Calculated properties

| Formula | Space group | Case | Theory | Remark | Substitutional energy [eV] |
|---|---|---|---|---|---|
| TaMoSSe$_{3}$ | No. 156 | As dopant on a S site (AsS) (next to 3 Mo), 1 in 6 | r2SCAN+D3(BJ) | - | 1.81 |
| Ni$_{3}$B | No. 1 | Co dopant on a Ni site (CoNi) (next to 3 B and 10 Ni), 1 in 24 | r2SCAN | doubtful: the cells may differ in a second way, such as a distortion that only some of them made, so their differences needn't come from the stated change | 0.30 |
| AuNi₄Tm | F4̄3m | lithium substituting for gold (Li_Au), substituted fraction x = 1/4 | HSE06 | doubtful: it includes the strain energy of another functional's geometry | -8.10 |
| Ca2Rh4NiB4 | Fmmm | Hf substituting for Ca, 1 in 8 | PET-MAD-S 1.6 (machine-learned potential) | - | 0.42 |
| Ru$_{2}$Al$_{3}$ | No. 139 | Si dopant on a Ru site (SiRu), 1 in 10 | PBEsol | - | 2.06 |
| Na2AgP | Cmcm | Pb substituting for Na, 1 in 16 | HSE06 | doubtful: it includes the strain energy of another functional's geometry | 1.67 |
| PuGa3 | P63/mmc | Zn substituting for Ga, 1 in 18 | PET-OMat-S (machine-learned potential) | not the ground state | 0.40 |
| Mg2RhSn | P63/mmc | Pd substituting for Rh, 1 in 8 | r2SCAN+rVV10 | - | -0.12 |
| TiCu$_{2}$Al | No. 194 | Mn dopant on a Cu site (MnCu), 1 in 16 | PBEsol | - | 0.38 |
| Sr$_{5}$Bi$_{2}$O$_{2}$ | No. 123 | Na dopant on a Sr site (NaSr) (14-fold site), 1 in 20 | HSE06 | doubtful: it includes the strain energy of another functional's geometry | 2.40 |
| InVO$_{4}$ | No. 63 | Pd dopant on a vanadium site (Pd$_\text{V}$), 1 in 6 | r2SCAN+D3(BJ)-ATM | doubtful: it includes the strain energy of another functional's geometry | 11.45 |
| MnGaGe | No. 129 | In dopant on a Ge site (InGe), 1 in 8 | PBEsol | - | 0.71 |
| EuNiSi2 | Cmcm | Ca substituting for Eu, 1 in 8 | MACE-MPA-0 (machine-learned potential) | not the ground state | 0.31 |
| AuAgF$_{6}$ | No. 149 | Cd dopant on an Ag site (CdAg), 1 in 6 | r2SCAN+D3(BJ)-ATM | - | -2.59 |
| Ti$_{6}$PdSn | No. 200 | Zr dopant on a Ti site (ZrTi), 1 in 24 | PBEsol | - | 0.14 |
| ordered Hf$_{0.5}$Zr$_{0.5}$Se$_{0.5}$Te$_{1.5}$ | No. 8 | I dopant on a Te site (ITe) (site 2 of 3), 1 in 18 | rev-vdW-DF2 | doubtful: it includes the strain energy of another functional's geometry | -0.45 |